DFT (PBEsol) predicts that W replacing Si at the (112)[1-10] STGB in C11b MoSi2 (solute concentration at the boundary of 1 atom/0.82 nm²) (remark: not checked against measurements; the solute relaxes over 1 Å off that site) has a lowest segregation energy, referenced to a substitutional site in bulk MoSi2 (negative values favour segregation) of -2.52 eV.